DFT results

rev-vdW-DF2//r2SCAN+rVV10 run on Ge(111):H with one H per top Ge, etch step (*Ge)SiHCl2 + H(g) → *Ge• + SiH2Cl2(g) (H• breaking the last Si-Ge back bond, from the Si side), 1.25 nm² slab cell (remark: r2SCAN+rVV10 missed its lab check on barriers; any barrier to the etchant's arrival is left out; its electronic state is in doubt; semilocal DFT tends to lower or remove radicals' barriers; the saddle covers only a later part of the step) finished: barrier height measured from the initial state of the reaction path = 0.16 eV, transition-state energy vs. reactants at infinite separation = -1.18 eV, overall energy barrier, desorption included (largest energy rise from any state to any later state) = 0.23 eV
HSE06 on r2SCAN geometries (VASP) run on C (space group Fd-3m), O on C's site at the intrinsic stacking fault on (111), charge 0, relative to its site in the bulk (remark: not checked against measurements) finished: site energy ΔE in a hexagonal (ABA) stacking environment, 0.3 Å from the central plane of the planar defect = -1.142 eV, site energy ΔE in a hexagonal (ABA) stacking environment, 1.8 Å from the central plane of the planar defect = -0.873 eV
r2SCAN run on TiSi2 (space group Cmcm), interstitial S, another low site, S next to 3 Si and 2 Ti, 1.36 Å from the nearest ideal Si site finished: Bader charge on S = -1.81 e, QTAIM atomic basin volume of S = 16.8 Å^3
rev-vdW-DF2 run on α-cristobalite SiO2(101) with 4.9 single silanols per nm², band of the C-H stretch of CH bonded to two C and Mg (5 modes per cell) at the reacting site after the step O-SiMe3* + MgCp2 → O-Mg(C5H5)* + Si(C5H5)Me3 (earlier: SiMe3(NMe2) binds at O-H and loses NMe2 as HNMe2), 1.6 nm² cell (remark: the product may have lower forms) finished: average interatomic distance in the bonds that stretch = 1.090 Å
RPBE//r2SCAN+rVV10 run on TiO2-terminated (001) face of tetragonal SrTiO3, bare to begin with, after each of 2.5 O per nm² is replaced by 2 Br, reaction O(surface) + Br2(g) → 2 Br(surface) + 1/2 O2(g), 1.21 nm² slab cell (remark: not checked against measurements; a rebuilt layer, which a real surface needn't reach) finished: coverage-averaged reaction energy, 0 → this coverage = 0.02 eV
r2SCAN run on rutile GeO2 (space group P42/mnm), Al on Ge's site next to N on O's site, charge +4, C1 symmetry, local vibrational mode: the 2nd highest of 4 found about its light atoms, an asymmetric O-N-O stretch (remark: its lab check passed, but had no case like this; the defect has a further local mode, which wasn't calculated; further local modes may be missing) finished: harmonic wavenumber = 1163 1/cm, harmonic wavenumber after ¹⁴N → ¹⁵N isotopic substitution at the defect N atom = 1138 1/cm, ¹⁸O-labelled mode wavenumber in the harmonic approximation (label replacing one ¹⁶O at 1.27 Å from the N of the defect) = 1147 1/cm
harmonic transition-state theory on RPBE//rev-vdW-DF2 run on Ni(iPr-amd)2* → Ni(CH3CH(CH2)NC(CH3)NCH(CH3)CH3)(iPr-amd)* + H* on Al/Ni-terminated NiAl(110) precovered with 1.8 CH3CH(CH2)CH3 per 100 Å², 1.64 nm² cell, iPr-amd: N,N'-diisopropylacetamidinate (remark: any barrier to entering the layer is left out; may be too fast, as any rise to the separated fragments isn't counted) finished: log10 of the reactive sticking probability at 300 °C, assuming no blocking by the layer = -41.7
ωB97M-V//ωB97X-D3(BJ) run on gas-phase dissociative ionization e⁻ + LaCp2(SH) → LaCp(SH)⁺ + Cp + 2 e⁻ (remark: not checked against measurements) finished: 0 K thermochemical limit for the reaction = 9.51 eV
r2SCAN run on Zn2SnO4 (P4122) doped with 1.5×10^21 cm^-3 Sb on Zn sites (6.25% substitution), neutral periodic dopants (4 O neighbours), undoped r2SCAN lattice, 2 site symmetry (remark: the same calculation in HSE06 missed its lab check) finished: spin–orbit coupling (SOC) correction to the optical mass for rigid-band filling of the pure host to the same electron density = 0.0 %
RPBE-D3(0) on r2SCAN+rVV10 geometries run on 1H-MoS2 monolayer (free-standing) with one upper-face S replaced by O, plus one N atom (remark: barely checked against measurements; bonds of the sheet break open) finished: E_ads(½ N2) at the deepest site = 3.64 eV, deepest-site energy with respect to the adsorbed atom on the undefected layer = 0.04 eV
r2SCAN run on Ga2O3 (amorphous), Ga atom (bonded to 4 O; 3.95 Å from the defect) at interstitial H (charge -1; as H on metal; nearest metals Ga at 1.7 Å, Ga at 1.8 Å, Ga at 2.6 Å, Ga at 2.9 Å and Ga at 3.2 Å) (remark: not checked against measurements; a learned potential made the glass; usually not the lowest form at this charge; without the cell's charged background, about 0.2 eV higher per unit of positive charge; with the core hole its sign may differ) finished: initial-state contribution to the Ga 1s binding energy shift from the average over Ga atoms in the defect-free film = 0.09 eV, initial-state chemical shift of the Ga 1s XPS binding energy from the same atom's defect-free value = -0.43 eV
HSE06 on r2SCAN+rVV10 geometries run on polar orthorhombic HfO2 (space group 29) with cation-site Sc at 6.25% and compensating O vacancies on 1.56% of the O sublattice, ε = +3% (biaxial), (001) film, Hf30Sc2O63 SQS supercell, uniform P reversal, oxygen moving across the cation planes via a Pbcm structure (remark: not checked against measurements) finished: ΔEsw (switching barrier) = 208.2 meV per formula unit